According to rev-vdW-DF2, Ir(C2H4)F5 adsorbed on the Ir (111) facet has a shortest adsorbate-to-substrate F–Ir bond distance of 2.09 Å, an Ir-C bond length of the adsorbed species of 2.12 Å, a d(C–C) in the adsorbate of 1.41 Å and a r_max(Ir–F), adsorbate-internal bonds of 2.08 Å. According to RPBE//r2SCAN+rVV10, the etch step CF4(g) → CF3 (on 1 O) + F (on 1 Zr) (CF4 breaking its C-F bond) on bare (-111) surface of monoclinic ZrO2 (cell area 1.33 nm²) (remark: not checked against measurements) has an adsorption energy before reaction (negative if bound) of 0.25 eV and a ΔE_rxn (separated reactants → product) of -1.08 eV. At the LDA on r2SCAN+rVV10 geometries level, Y substituting for Hf paired with an O vacancy at the 180° domain wall on (100) in polar orthorhombic (Pca2₁) Hf0.5Zr0.5O2 (with the tetragonal pattern reversed and the polar layers in register, cations ordered in planes that alternate along c, charge +1, defect at (0, 0, 0) and (0.25, -0.25, 0.25) of the non-polar parent's cell, 3-fold O site, one defect per 51 Å² of wall, wall moving with oxygen crossing the cation plane) (remark: not checked against measurements) shows a ΔE‡ for motion of the undefected domain wall, same area of wall of 0.138 eV. According to r2SCAN+rVV10//rev-vdW-DF2, Br atom transfer from adsorbed MoBr4 to the Si-terminated (112) surface of tetragonal MoSi2, leaving MoBr3* (remark: the same calculation in rev-vdW-DF2 missed its lab check; it probably has a faster way to split) has a transition-state energy relative to the adsorbed reactant of 0.04 eV and a transition-state energy relative to the gas-phase reactant of -2.98 eV. At the rev-vdW-DF2 with spin-orbit coupling level, a parallel two-layer stack with ZrS2 (AbC) below and SnS2 (AbC) above (site letters run upward, cations lowercase and anions uppercase, layers constrained to equal in-plane lattice constants) (remark: not checked against measurements) shows an energy of the valence band top at the Gamma point measured from the vacuum level above of -6.618 eV, a layer-resolved VBM weight (layer 1, numbered bottom to top) of 99 %, a layer-resolved VBM weight (layer 2, numbered bottom to top) of 1 %, an EC(M) − E_vac,top of -5.612 eV, a layer 1 character of the conduction-band minimum (bottom layer = 1) of 71 % and a layer 2 character of the conduction-band minimum (bottom layer = 1) of 29 %. According to RPBE//rev-vdW-DF2, the elementary step CO2* + * → CO* + O* on Rh(111) (remark: not checked against measurements) has a ΔE_rxn (species adsorbed separately) of -0.38 eV. According to ωB97M-V/SMD//B3LYP-D4 with no outer waters, the aqueous conversion of [Zn(C2H4NO2)(OH)(H2O)3] (octahedral, singlet, ligand bound by 1 amine N and 1 carboxyl O) to [Zn(C2H4NO2)(OH)(H2O)] (tetrahedral, singlet, ligand bound by 1 amine N and 1 carboxyl O) (balanced by liquid water; ligand, in any protonation state: glycinate) (remark: not checked against measurements) has a change in standard Gibbs free energy at 25 °C of -14.3 kJ/mol. At the r2SCAN+rVV10 level, the reaction Ta(NMe2)5 → Ta(NMe2)4* + NMe2* (dissociative adsorption) on bare Mo(110) (1.12 nm² cell) (remark: this method missed its lab check on barriers; a higher saddle may lie on the way; no saddle was found) shows an Ea from the start of the path of 0.00 eV. According to optB88-vdW//rev-vdW-DF2, CHC adsorbed on (111)-oriented, Al/Sc-terminated Al3Sc after predeposition of 13.8 Al atoms per nm² (A = 1.16 nm²) (remark: the same calculation in rev-vdW-DF2 missed its lab check on clean surfaces) has a formation energy referenced to gas-phase CH4 and H2 of 2.76 eV and a ΔE_ads relative to the clean surface (positive = weaker adsorption) of -0.10 eV. According to B3LYP-D4/C-PCM, the first transition state in the aqueous cleavage of the Si-O bond of Si(OH)3-OSiH3 (a cluster model of SiO2) by acid hydrolysis with H3O⁺ (2 further explicit waters, etchant at 1 mol/L, associative path; at this point: Si-O forms and H transfer) has a length of the Si–O bond to the leaving group of 1.754 Å, an imag. freq. (abs. value) of 188 cm⁻¹, a forming Si–O bond distance of 2.283 Å and a bond angle between the attacking and departing groups of 177 deg. According to rev-vdW-DF2//r2SCAN+rVV10, adsorption system of TiCl4 on hydroxylated Al2O3(0001) (α phase), 15.3 bridging OH nm^-2 (molecularly adsorbed at 0.73 per nm²) (remark: not checked against measurements) has an Ead (negative values indicate attraction to the surface) of -1.08 eV. At the PBEsol ΔSCF on r2SCAN+rVV10 geometries level, an O atom (in C13H17HfO4; bonded to 2 O) of the adsorbed product of the step O-Hf(MeCp)2(OMe)* + O3 → O-Hf(MeCp)(OMe)(MeCpO3)* (earlier: Hf(MeCp)2Me(OMe) binds at O-H and loses Me as CH4) on silanol-terminated SiO2 (α-cristobalite, (101) face) with 4.9 single ≡Si–OH sites per nm² (adsorbed at a surface density of 0.61 × 10¹⁴ per cm²) (remark: not checked against measurements; the product may have lower forms; less sure, as electrons probably drifted into a level that the hole pulls down) shows a core-level O 1s binding-energy shift (relative to O bonded to 2 O in gaseous O3) of -7.10 eV.